At the r2SCAN level, MgRuAs (space group Pnma, no. 62) shows a formation energy of -0.5 eV/atom. According to r2SCAN+rVV10, NH4InBr3 (space group P-1, no. 2) has a formation energy of -0.7 eV/atom. At the r2SCAN+rVV10 level, Cd2TeS (space group P3m1) shows a formation energy of -0.6 eV/atom. According to r2SCAN, CaCoIrB2 (space group I-4m2, no. 119) has a formation energy of -0.5 eV/atom. At the r2SCAN level, Na3Ag3CdCl8 (space group R-3m, no. 166) shows a formation energy of -1.4 eV/atom. At the r2SCAN level, Pb6(Te2O6)(TeO3)2Br4 (space group C2/m, no. 12) shows a formation energy of -1.2 eV/atom. At the r2SCAN+rVV10 level, NaAgPbCl4 (space group Imma, no. 74) shows a formation energy of -1.4 eV/atom. According to r2SCAN, Ca2Ni6BP (space group R-3m, no. 166) has a formation energy of -0.4 eV/atom. According to r2SCAN, RbGe2N3 (space group Cmc2_1, no. 36) has a formation energy of -0.2 eV/atom. According to r2SCAN, Sc8C3OSe3 (space group R-3m) has a formation energy of -1.5 eV/atom. According to r2SCAN+rVV10, Co2TiTe3 (space group P21/m) has a formation energy of -0.4 eV/atom. At the r2SCAN+rVV10 level, C18H28FeN14O2Se2 (space group P-1) shows a formation energy of -0.1 eV/atom. According to r2SCAN+rVV10, Tl3La2UTe6 (space group C2/m, no. 12) has a formation energy of -1.2 eV/atom. According to r2SCAN+rVV10, Sr2Sc2Bi2As (space group I4/mmm, no. 139) has a formation energy of -1.1 eV/atom. According to r2SCAN, ZrRhGa5 (space group P4/mmm, no. 123) has a formation energy of -0.6 eV/atom. According to r2SCAN+U, MnHfV2O6 (space group P1, no. 1) has a formation energy of -2.8 eV/atom.